{"compound": "AgScTe2O8", "space_group": "Cmmm", "method": "r2SCAN", "remark": "may be too low, without LO-TO splitting", "phonon cutoff frequency [cm⁻¹]": 780}
{"compound": "orthorhombic MgBaAs2", "space_group": "Fmm2, no. 42", "method": "r2SCAN+rVV10", "remark": "has imaginary modes; may be too low, without LO-TO splitting", "phonon cutoff frequency [cm⁻¹]": 372}
{"compound": "vacancy-ordered double perovskite SnCs2I6", "method": "r2SCAN+rVV10", "remark": "may be too low, without LO-TO splitting", "phonon cutoff frequency [cm⁻¹]": 178}
{"compound": "Na2AgSb", "space_group": "Cmcm", "method": "r2SCAN+rVV10", "phonon cutoff frequency [cm⁻¹]": 218, "frequency of the highest longitudinal optical (LO) mode at the Γ point [cm⁻¹]": 218, "average phonon frequency [cm⁻¹]": 115, "Debye temperature from the mean lattice vibrational frequency [K]": 220, "largest phonon band gap [cm⁻¹]": 0, "energy of zero-point lattice vibrations [meV atom⁻¹]": 21.3}
{"compound": "monoclinic SnBaTe2", "space_group": "P2_1/c, no. 14", "method": "r2SCAN+rVV10", "phonon cutoff frequency [cm⁻¹]": 158, "frequency of the highest longitudinal optical (LO) mode at the Γ point [cm⁻¹]": 158, "average phonon frequency [cm⁻¹]": 86, "Debye temperature from the mean lattice vibrational frequency [K]": 165, "largest phonon band gap [cm⁻¹]": 0, "energy of zero-point lattice vibrations [meV atom⁻¹]": 16.0}
{"compound": "β-B2O3", "space_group": "Cmc21", "method": "r2SCAN", "phonon cutoff frequency [cm⁻¹]": 1537, "frequency of the highest longitudinal optical (LO) mode at the Γ point [cm⁻¹]": 1537, "average phonon frequency [cm⁻¹]": 726, "Debye temperature from the mean lattice vibrational frequency [K]": 1392, "largest phonon band gap [cm⁻¹]": 0, "energy of zero-point lattice vibrations [meV atom⁻¹]": 135.0, "experiment": "B2O3 (amorphous): Debye temperature = 271 K (from elastic constants, low-temperature limit)"}
{"compound": "o-Ni4B3", "method": "r2SCAN", "phonon cutoff frequency [cm⁻¹]": 791, "average phonon frequency [cm⁻¹]": 353, "Debye temperature from the mean lattice vibrational frequency [K]": 678, "largest phonon band gap [cm⁻¹]": 43, "energy of zero-point lattice vibrations [meV atom⁻¹]": 65.7, "c_V(298 K) [J/g·K]": 0.504}
{"compound": "monoclinic TiCr2Sr3O9", "space_group": "C2, no. 5", "method": "r2SCAN+U", "phonon cutoff frequency [cm⁻¹]": 820, "average phonon frequency [cm⁻¹]": 334, "Debye temperature from the mean lattice vibrational frequency [K]": 640, "largest phonon band gap [cm⁻¹]": 28, "energy of zero-point lattice vibrations [meV atom⁻¹]": 62.0, "c_V(298 K) [J/g·K]": 0.529}
{"compound": "BaCuF4", "space_group": "Cmc21", "method": "r2SCAN", "phonon cutoff frequency [cm⁻¹]": 568, "frequency of the highest longitudinal optical (LO) mode at the Γ point [cm⁻¹]": 568, "average phonon frequency [cm⁻¹]": 222, "Debye temperature from the mean lattice vibrational frequency [K]": 426, "largest phonon band gap [cm⁻¹]": 28, "energy of zero-point lattice vibrations [meV atom⁻¹]": 41.3}
{"compound": "tetragonal Pr4Na5Ge4O16F", "space_group": "I-4, no. 82", "method": "r2SCAN", "phonon cutoff frequency [cm⁻¹]": 835, "frequency of the highest longitudinal optical (LO) mode at the Γ point [cm⁻¹]": 835, "average phonon frequency [cm⁻¹]": 318, "Debye temperature from the mean lattice vibrational frequency [K]": 610, "largest phonon band gap [cm⁻¹]": 187, "energy of zero-point lattice vibrations [meV atom⁻¹]": 59.2}
{"compound": "monoclinic VHfCa2O6", "space_group": "P2_1/c, no. 14", "method": "r2SCAN+U", "phonon cutoff frequency [cm⁻¹]": 803, "average phonon frequency [cm⁻¹]": 336, "Debye temperature from the mean lattice vibrational frequency [K]": 644, "largest phonon band gap [cm⁻¹]": 98, "energy of zero-point lattice vibrations [meV atom⁻¹]": 62.5, "c_V(298 K) [J/g·K]": 0.485}
{"compound": "orthorhombic Y2TeSe2", "space_group": "Immm, no. 71", "method": "r2SCAN+rVV10", "phonon cutoff frequency [cm⁻¹]": 261, "frequency of the highest longitudinal optical (LO) mode at the Γ point [cm⁻¹]": 261, "average phonon frequency [cm⁻¹]": 130, "Debye temperature from the mean lattice vibrational frequency [K]": 249, "largest phonon band gap [cm⁻¹]": 0, "energy of zero-point lattice vibrations [meV atom⁻¹]": 24.1}
{"compound": "orthorhombic PbHgCs2", "space_group": "Cmcm, no. 63", "method": "r2SCAN", "phonon cutoff frequency [cm⁻¹]": 135, "frequency of the highest longitudinal optical (LO) mode at the Γ point [cm⁻¹]": 135, "average phonon frequency [cm⁻¹]": 49, "Debye temperature from the mean lattice vibrational frequency [K]": 94, "largest phonon band gap [cm⁻¹]": 26, "energy of zero-point lattice vibrations [meV atom⁻¹]": 9.1}
{"compound": "monoclinic Ba2LiB5O10", "space_group": "P2_1/m, no. 11", "method": "r2SCAN", "phonon cutoff frequency [cm⁻¹]": 1498, "frequency of the highest longitudinal optical (LO) mode at the Γ point [cm⁻¹]": 1498, "average phonon frequency [cm⁻¹]": 581, "Debye temperature from the mean lattice vibrational frequency [K]": 1115, "largest phonon band gap [cm⁻¹]": 79, "energy of zero-point lattice vibrations [meV atom⁻¹]": 108.1}
{"compound": "orthorhombic ZnBa2As2", "space_group": "Cmc2_1, no. 36", "method": "r2SCAN+rVV10", "phonon cutoff frequency [cm⁻¹]": 224, "frequency of the highest longitudinal optical (LO) mode at the Γ point [cm⁻¹]": 224, "average phonon frequency [cm⁻¹]": 113, "Debye temperature from the mean lattice vibrational frequency [K]": 216, "largest phonon band gap [cm⁻¹]": 0, "energy of zero-point lattice vibrations [meV atom⁻¹]": 21.0}
{"compound": "orthorhombic MnMg3Se4", "space_group": "Pmn2_1, no. 31", "method": "r2SCAN+rVV10", "phonon cutoff frequency [cm⁻¹]": 331, "frequency of the highest longitudinal optical (LO) mode at the Γ point [cm⁻¹]": 331, "average phonon frequency [cm⁻¹]": 182, "Debye temperature from the mean lattice vibrational frequency [K]": 348, "largest phonon band gap [cm⁻¹]": 39, "energy of zero-point lattice vibrations [meV atom⁻¹]": 33.8}
{"compound": "triclinic C4H6CdClN2O4P", "space_group": "P-1, no. 2", "method": "r2SCAN+rVV10", "phonon cutoff frequency [cm⁻¹]": 3496, "frequency of the highest longitudinal optical (LO) mode at the Γ point [cm⁻¹]": 3496, "average phonon frequency [cm⁻¹]": 929, "Debye temperature from the mean lattice vibrational frequency [K]": 1782, "largest phonon band gap [cm⁻¹]": 775, "energy of zero-point lattice vibrations [meV atom⁻¹]": 172.8}
{"compound": "tetragonal Cd4TeSe2S", "space_group": "I-42m, no. 121", "method": "r2SCAN+rVV10", "phonon cutoff frequency [cm⁻¹]": 285, "frequency of the highest longitudinal optical (LO) mode at the Γ point [cm⁻¹]": 285, "average phonon frequency [cm⁻¹]": 130, "Debye temperature from the mean lattice vibrational frequency [K]": 250, "largest phonon band gap [cm⁻¹]": 66, "energy of zero-point lattice vibrations [meV atom⁻¹]": 24.2}
{"compound": "orthorhombic IrYGe2", "space_group": "Immm, no. 71", "method": "r2SCAN", "phonon cutoff frequency [cm⁻¹]": 271, "average phonon frequency [cm⁻¹]": 155, "Debye temperature from the mean lattice vibrational frequency [K]": 298, "largest phonon band gap [cm⁻¹]": 6, "energy of zero-point lattice vibrations [meV atom⁻¹]": 28.9, "c_V(298 K) [J/g·K]": 0.222}
{"compound": "monoclinic O2SnF5", "space_group": "C2, no. 5", "method": "r2SCAN+rVV10", "phonon cutoff frequency [cm⁻¹]": 1805, "frequency of the highest longitudinal optical (LO) mode at the Γ point [cm⁻¹]": 1805, "average phonon frequency [cm⁻¹]": 315, "Debye temperature from the mean lattice vibrational frequency [K]": 603, "largest phonon band gap [cm⁻¹]": 1141, "energy of zero-point lattice vibrations [meV atom⁻¹]": 58.5}
{"compound": "AuIn5S8", "space_group": "F-43m", "method": "r2SCAN", "remark": "may be too low, without LO-TO splitting", "phonon cutoff frequency [cm⁻¹]": 367}
{"compound": "Hf2Zn", "space_group": "I4/mmm", "method": "r2SCAN", "phonon cutoff frequency [cm⁻¹]": 181, "average phonon frequency [cm⁻¹]": 122, "Debye temperature from the mean lattice vibrational frequency [K]": 233, "largest phonon band gap [cm⁻¹]": 0, "energy of zero-point lattice vibrations [meV atom⁻¹]": 22.6, "c_V(298 K) [J/g·K]": 0.172}
{"compound": "monoclinic MnH2C6O4S", "space_group": "C2/c, no. 15", "method": "r2SCAN+rVV10", "phonon cutoff frequency [cm⁻¹]": 3240, "average phonon frequency [cm⁻¹]": 790, "Debye temperature from the mean lattice vibrational frequency [K]": 1515, "largest phonon band gap [cm⁻¹]": 1588, "energy of zero-point lattice vibrations [meV atom⁻¹]": 146.8, "c_V(298 K) [J/g·K]": 0.786}
{"compound": "monoclinic CaCuSe2O6", "space_group": "C2/c, no. 15", "method": "r2SCAN", "phonon cutoff frequency [cm⁻¹]": 871, "average phonon frequency [cm⁻¹]": 350, "Debye temperature from the mean lattice vibrational frequency [K]": 671, "largest phonon band gap [cm⁻¹]": 71, "energy of zero-point lattice vibrations [meV atom⁻¹]": 65.0, "c_V(298 K) [J/g·K]": 0.536}
{"compound": "MnAl2Se3S", "space_group": "P1", "method": "r2SCAN", "phonon cutoff frequency [cm⁻¹]": 449, "frequency of the highest longitudinal optical (LO) mode at the Γ point [cm⁻¹]": 449, "average phonon frequency [cm⁻¹]": 211, "Debye temperature from the mean lattice vibrational frequency [K]": 406, "largest phonon band gap [cm⁻¹]": 38, "energy of zero-point lattice vibrations [meV atom⁻¹]": 39.3}
{"compound": "orthorhombic GaY3O6", "space_group": "Cmc2_1, no. 36", "method": "r2SCAN", "phonon cutoff frequency [cm⁻¹]": 693, "frequency of the highest longitudinal optical (LO) mode at the Γ point [cm⁻¹]": 693, "average phonon frequency [cm⁻¹]": 338, "Debye temperature from the mean lattice vibrational frequency [K]": 648, "largest phonon band gap [cm⁻¹]": 31, "energy of zero-point lattice vibrations [meV atom⁻¹]": 62.8}
{"compound": "monoclinic Rb2LiLaB2O6", "space_group": "P2_1/c, no. 14", "method": "r2SCAN", "phonon cutoff frequency [cm⁻¹]": 1376, "frequency of the highest longitudinal optical (LO) mode at the Γ point [cm⁻¹]": 1376, "average phonon frequency [cm⁻¹]": 434, "Debye temperature from the mean lattice vibrational frequency [K]": 832, "largest phonon band gap [cm⁻¹]": 262, "energy of zero-point lattice vibrations [meV atom⁻¹]": 80.7}
{"compound": "MgNiPdO4", "space_group": "Imma", "method": "r2SCAN+U", "remark": "may be too low, without LO-TO splitting", "phonon cutoff frequency [cm⁻¹]": 669}
{"compound": "trigonal CrGdTeO6", "space_group": "P-31c, no. 163", "method": "r2SCAN+U", "phonon cutoff frequency [cm⁻¹]": 738, "average phonon frequency [cm⁻¹]": 390, "Debye temperature from the mean lattice vibrational frequency [K]": 748, "largest phonon band gap [cm⁻¹]": 66, "energy of zero-point lattice vibrations [meV atom⁻¹]": 72.5, "c_V(298 K) [J/g·K]": 0.379}
{"compound": "rhombohedral Sc2Rb3Cl9", "space_group": "R-3c, no. 167", "method": "r2SCAN+rVV10", "phonon cutoff frequency [cm⁻¹]": 392, "frequency of the highest longitudinal optical (LO) mode at the Γ point [cm⁻¹]": 392, "average phonon frequency [cm⁻¹]": 148, "Debye temperature from the mean lattice vibrational frequency [K]": 284, "largest phonon band gap [cm⁻¹]": 30, "energy of zero-point lattice vibrations [meV atom⁻¹]": 27.5}
{"compound": "orthorhombic In2Ca5Sb6", "space_group": "Pbam, no. 55", "method": "r2SCAN+rVV10", "phonon cutoff frequency [cm⁻¹]": 224, "frequency of the highest longitudinal optical (LO) mode at the Γ point [cm⁻¹]": 223, "average phonon frequency [cm⁻¹]": 123, "Debye temperature from the mean lattice vibrational frequency [K]": 236, "largest phonon band gap [cm⁻¹]": 0, "energy of zero-point lattice vibrations [meV atom⁻¹]": 22.8}
{"compound": "BaCaCrF7", "space_group": "P2/c", "method": "r2SCAN+U", "phonon cutoff frequency [cm⁻¹]": 622, "average phonon frequency [cm⁻¹]": 268, "Debye temperature from the mean lattice vibrational frequency [K]": 514, "largest phonon band gap [cm⁻¹]": 36, "energy of zero-point lattice vibrations [meV atom⁻¹]": 49.8, "c_V(298 K) [J/g·K]": 0.585}